First-principles data

When O in place of N at the 180° domain wall on (10-10) in wurtzite AlN (the zigzag inversion boundary IDB*, at +2% biaxial strain across the polar axis, charge +1, one defect per 93 Å² of wall) is calculated with r²SCAN+rVV10, the shortest bond of O (at its best place at the wall) is 1.95 Å, the Bader charge of O (at its best place at the wall) is -1.79 e, the shortest bond of O (in its preferred domain) is 1.96 Å and the Bader charge of O (in its preferred domain) is -1.80 e.

When the gas-phase ligand exchange Ni(CH2CHCH2)Cp + SiH3N(CH3)2 → Ni(N(CH3)2)Cp + SiH3CH2CHCH2 is calculated with r²SCAN-D4//ωB97X-D3(BJ) (remark: not checked against measurements), the reaction enthalpy at 298 K is 112.6 kJ/mol.

When gaseous CH3OO (name: methylperoxyl radical) is calculated with r²SCAN-D4//ωB97X-D3(BJ) (remark: this method's mean absolute error is over its lab check's limit), the adiabatic electron affinity is 0.92 eV.

When aqueous Si(OSiH3)(SiH3)(OH)-H (before any attack on the bond shown by the dash) is calculated with ωB97M-V/SMD//B3LYP-D4, the Si-H Wiberg bond order (bond to the leaving group) is 0.89, the intrinsic atomic orbital charge on the central Si is 1.25 e, the intrinsic atomic orbital charge on the leaving H is -0.18 e, the HOMO energy is -9.760 eV and the LUMO energy (may be a diffuse state) is 0.851 eV.

When an O atom (bonded to 2 Ga and 1 Zn; 2.72 Å from the defect) at an O vacancy holding one H (charge +1; as H on metal; the missing O was bonded to 2 Ga and 1 Zn; nearest metals Ga at 1.7 Å, Ga at 1.8 Å, Zn at 3.4 Å, Ga at 3.9 Å and In at 3.9 Å) in InGaZnO4 in a low-density amorphous state at 5.24 g/cm³ is calculated with r²SCAN (remark: not checked against measurements; a learned potential made the glass; without the cell's charged background, about 0.2 eV higher per unit of positive charge; with the core hole its sign may differ), the initial-state O 1s binding-energy shift (relative to its element's mean in the defect-free film) is 0.28 eV and the initial-state O 1s binding-energy shift (relative to the same atom without the defect) is 0.18 eV.

We ran r²SCAN+rVV10//rev-vdW-DF2 on the reaction Ti(CH3CH(CH3)O)3(NH)* + H* → Ti(CH3CH(CH3)O)2(NH)* + CH3CH(CH3)OH* on N/Ti-terminated TiN(100) (remark: the same calculation in rev-vdW-DF2 missed its lab check; the saddle is only one stage's, and another may be higher; DFT didn't follow the whole path) and found that its activation barrier from the separately adsorbed reactants is 1.63 eV.

When gaseous ScCp3⁺ (doublet, cation of: tris(cyclopentadienyl)scandium) is calculated with ωB97X-D3(BJ), the shortest Sc-C distance (center to ligand) is 2.502 Å, the longest Sc-C distance (center to ligand) is 2.534 Å and the Cp-Sc-Cp angle is 120 degrees.

We ran CCSD(T)//PBE0-D3(BJ) on the gas-phase reaction In(nPr)3 → In(nPr)2 + nPr (remark: not checked against measurements) and found that its bond dissociation enthalpy at 298 K is 251.6 kJ/mol.

When a Cl atom (bonded to Hf, and to Ru of the surface; one of 4 alike) of intact adsorbed HfCl4 on pristine RuAl (110) facet (coverage 1.00 per nm²) is calculated with r²SCAN+rVV10 (remark: at best metastable, as a reacted form is lower), the bond length Cl-Hf is 2.46 Å, the bond length Cl-Ru (to the surface) is 2.50 Å and the height above the adsorbate-free surface's top heavy atom is 2.6 Å.

We ran optB88-vdW//rev-vdW-DF2 on the reaction Ru(PhEt)(chd)(g) → Ru(s) + cyclo[C(CHCH2)CHCHCHCHCH](g) + C6H6(g) + 2 H2(g) (PhEt: ethylbenzene, chd: 1,3-cyclohexadiene) (remark: this method missed its lab check, putting depositions too far uphill) and found that its electronic reaction energy is 0.26 eV, its reaction free energy with each gas at 1 bar (200 °C) is -2.29 eV, its reaction free energy with each gas at 1 bar (300 °C) is -2.73 eV and its reaction free energy with each gas at 1 bar (400 °C) is -3.16 eV.

When the gas-phase dissociation NiCl2(SMe2)⁺ → NiCl(SMe2)⁺ + Cl is calculated with ωB97M-V//ωB97X-D3(BJ) (remark: not checked against measurements; a ground state's spin is unsure; spin-contaminated), the dissociation energy at 0 K is 1.67 eV.

We ran HSE on interstitial H near the interface of amorphous Al2O3 on amorphous InGa3Zn2O8 (0.9 Å into the amorphous InGa3Zn2O8 from interface 1, bonded to 1 O at charge +1, bonded to 1 Ga + 1 Zn at charge -1, Fermi level at the VBM of amorphous InGa3Zn2O8, against H2 molecules) (remark: one site in one model; not checked against measurements) and found that its formation energy (charge +1) is -3.39 eV.

We ran r²SCAN+rVV10//rev-vdW-DF2 on the rhodium (111) surface with adsorbed NH (1.01 nm² cell) (remark: the surface itself rearranges; the slab's lower magnetic state isn't used) and found that its mean formation energy per adsorbate (11.9 per nm², against NH3(g) and H2(g)) is 0.42 eV and its mean formation energy per adsorbate (12.9 per nm², against NH3(g) and H2(g)) is 0.50 eV.

We ran r²SCAN + one-dimensional multiphonon theory with HSE06 coupling on a Ni_Hf center in monoclinic HfO2 (net spin 1 μB at charge +1 and 2 μB at charge 0) (remark: the same atoms are lower as another defect; the spin is unsure; a lower electronic state was found; the host also self-traps holes; such values missed their lab check badly, and real capture can be far faster) and found that its direct multiphonon capture cross-section at 300 K (hole capture at charge 0) is 4.3e-16 cm².

When the gas-phase reaction MoOF4 + Si(NH2)4 → MoO(NH2)F3 + SiF(NH2)3 (second reactant: a molecular model of an amino group; surface modeled: silicon nitride) is calculated with ωB97X-D3(BJ), the Mo-N distance (new bond in the first product) is 1.90 Å, the Mo-N Mayer bond order (new bond in the first product) is 1.27, the Hirshfeld charge on the Mo in the first product is 1.06 e, the Si-F distance (new bond in the second product) is 1.61 Å, the Si-F Mayer bond order (new bond in the second product) is 1.09 and the Hirshfeld charge on the Si in the second product is 0.50 e.

When an O vacancy near the interface of SiO2 on Si0.75Ge0.25(001) at the in-plane lattice constant of Si (2.7 Å into the amorphous SiO2 from interface 1, at a site bonded to 2 Si) is calculated with TASK (remark: one site in one model; not converged with the cell's size; the same calculation in HSE06 missed its lab check), the effective correlation energy U (charge +1) is -2.24 eV.

When the gas-phase dissociation SnH2(OMe)2 → SnH2(OMe) + OCH3 is calculated with B2GP-PLYP-D3(BJ)//ωB97X-D3(BJ) (remark: not checked against measurements), the bond dissociation energy at 0 K is 3.37 eV.

When an O atom (bonded to 2 Ga and 1 Zn at 1.81 to 1.97 Å) in amorphous indium gallium zinc oxide with an atomic ratio of In:Ga:Zn = 1:3:6 (defect-free, quenched sample 1) is calculated with HSE06 on r²SCAN geometries (remark: such values missed their lab check; a learned potential made the glass), the quadrupole coupling C_Q of ¹⁷O is 6.01 MHz.

When Ce-substituted rutile TiO2 (4 Ce_Ti per 8-f.u. cell) (one quasi-random cell, stress-free, space group P1, the ideal rutile cell's axes a ≤ b, single domain at 0 K and fixed strain) is calculated with r²SCAN+rVV10 with PBEsol's Born charges and ε∞ (remark: this method missed its lab check; the rutile cell is partly reconstructed; the cell is polar, so this may be a frozen ferroelectric's response; undoped rutile TiO2 comes out much too soft), the lowest principal static permittivity is 26.2, the middle principal static permittivity is 39.2 and the highest principal static permittivity is 41.9.

We ran PBE0-D3(BJ)//ωB97X-D3(BJ) on gaseous InMe(OMe)2 (name: dimethoxo(methyl)indium) (remark: not checked against measurements) and found that its vertical ionization energy is 8.97 eV, its adiabatic ionization energy is 8.33 eV, its adiabatic electron affinity is 0.98 eV and its anion vertical detachment energy is 1.86 eV.

When a C atom (bonded to 3 H and C; C-C 1.52 Å; 2.9 Å above the adsorbate-free surface's top heavy atom) of intact adsorbed AlEt3 on bare Ir(111) surface (coverage 0.98 per nm²) is calculated with PBEsol ΔSCF on r²SCAN+rVV10 geometries (remark: its lab check passed, but had no case like this; partly dissociated, with a bond stretched by over 18%), the core-level C 1s binding energy (from the Fermi level, calibrated to one measured line) is 284.02 eV.

We ran scalar-relativistic LDA on an isolated system of one neutral aluminum atom and one neutral silicon atom (lowest electronic state found, classical scattering by the repulsive part of the potential, by centre-of-mass energy) (remark: not checked against measurements) and found that its momentum-transfer cross section (at 100 eV) is 2.62 Å², its momentum-transfer cross section (at 300 eV) is 1.41 Å², its momentum-transfer cross section (at 1000 eV) is 0.639 Å² and its momentum-transfer cross section (at 3000 eV) is 0.252 Å².

We ran harmonic transition-state theory on rev-vdW-DF2 on the reaction Mo(PhEt)2* → Mo(PhEt)* + PhEt* on Mo(110) precovered with 4.6 H per nm² (1.75 nm² cell, PhEt: ethylbenzene) (remark: this method missed its lab check on clean surfaces' barriers; the path may rise further; any barrier to entering the layer is left out; only an estimate, as no saddle converged; may be too fast, as any rise to the separated fragments isn't counted) and found that its log10 of the reaction probability per collision from the gas (300 °C, if the layer doesn't block it) is 0.0.

When the electron-induced dipolar dissociation of gaseous HNiPr2 into H⁻ and (CH3)2CHNHC(CH3)2⁺ (parent molecule: diisopropylamine) is calculated with r²SCAN-D4//ωB97X-D3(BJ) (remark: not checked against measurements), the thermochemical threshold energy at 0 K is 7.79 eV.

When the reaction [C2H3O2]* + Ti(NMe2)4 → NMe2* + [C2H3O2]Ti(NMe2)3 (Ti(NMe2)4 = tetrakis(dimethylamido)titanium) at a full inhibitor layer of acetic acid (bound by AcOH + OH* → C2H3O2* + H2O; 3.4 per nm²) on amorphous SiO2 with 4.1 OH per nm² (1.45 nm² cell, gas at 10 Pa) is calculated with transition-state theory on r²SCAN+rVV10 (remark: not checked against measurements; from a constrained structure, not a true saddle; one patch of a glass that a learned potential made; the slab has a lower form; with estimated vibrations), the Arrhenius activation energy of the reaction from the adsorbed state (250 °C) is 0.68 eV, the log10 of the prefactor of the reaction from the adsorbed state in s⁻¹ (250 °C) is 8.4, the log10 of the rate constant of the reaction from the adsorbed state in s⁻¹ (250 °C) is 1.8, the log10 of the reverse rate constant in s⁻¹ (250 °C) is 11.4 and the log10 of the reaction probability per collision (250 °C) is -11.1.

We ran scalar-relativistic Hartree-Fock on an isolated system of one neutral magnesium atom and one neutral aluminum atom (lowest electronic state found, relative to the separate atoms) (remark: not checked against measurements) and found that its interaction energy (2.4 Å apart) is 0.556 eV and its interaction energy (2.6 Å apart) is 0.207 eV.

We ran scalar-relativistic ωB97M-V on an isolated pair of neutral P and Hf atoms (lowest electronic state found, classical scattering by the repulsive part of the potential, by centre-of-mass energy) (remark: not checked against measurements) and found that its momentum-transfer cross section (at 100 eV) is 3.98 Å², its momentum-transfer cross section (at 300 eV) is 2.45 Å², its momentum-transfer cross section (at 1000 eV) is 1.27 Å² and its momentum-transfer cross section (at 3000 eV) is 0.650 Å².

When a slab model of the tetragonal ZrO2 (001) surface (P42/nmc, free-standing, 6 cation layers) (indexed on a 3.6 × 3.6 × 5.2 Å cell, at +3% biaxial strain, bare, held to its symmetry) is calculated with LDA on r²SCAN+rVV10 geometries (remark: not checked against measurements), the energy of the equally strained crystal that it was cut from relative to the bulk monoclinic (P21/c) phase without strain is 224.1 meV per cation.

When the reaction C6H17N2Si* + H2 → SiMe2(NMe2)2 + H* at a full inhibitor layer of bis(dimethylamino)dimethylsilane (bound by SiMe2(NMe2)2 → SiC6H17N2* + ½ H2; 0.7 per nm²) on bare Co(0001) (1.47 nm² cell, gas at 10 Pa) is calculated with transition-state theory on rev-vdW-DF2//r²SCAN+rVV10 (remark: r2SCAN+rVV10 missed its lab check on layers' densities and losses), the Arrhenius activation energy of desorption of the gaseous product (250 °C) is 1.11 eV and the log10 of the rate constant of desorption of the gaseous product in s⁻¹ (250 °C) is 9.8.

When an isolated pair of neutral N and Ne atoms (lowest electronic state found, spin-unrestricted) is calculated with scalar-relativistic r²SCAN, the net number of unpaired spins (1.3 Å apart) is 1, the net number of unpaired spins (1.4 Å apart) is 1, the net number of unpaired spins (1.5 Å apart) is 3, the net number of unpaired spins (1.6 Å apart) is 3, the net number of unpaired spins (1.8 Å apart) is 3 and the net number of unpaired spins (2 Å apart) is 3.

We ran r²SCAN-D4//ωB97X-D3(BJ) on gaseous CrO2F (name: fluorodioxochromium) (remark: not checked against measurements) and found that its anion vertical detachment energy is 3.18 eV.

We ran r²SCAN ΔSCF on HSE06 geometries on an O atom (bonded to 1 H at 0.97 Å, 1 Ga at 1.84 Å and 1 In at 2.19 Å; bonded to the added H; 2.3 Å into the amorphous InGa3Zn2O8 from the interface) at C on O's site with added H (charge +4; spin moment 1 μB; 1.0 Å into the amorphous InGa3Zn2O8 from the interface) in a stack of amorphous HfO2 film on amorphous InGa3Zn2O8 (remark: atoms' shifts narrowly missed their lab check; one small model of the interface; the mean of any spin-split line; includes a wider rearrangement of the stack; atoms move off their sites; a lower structure may be missing) and found that its core-level O 1s binding-energy shift (relative to the same atom without the defect) is 2.25 eV.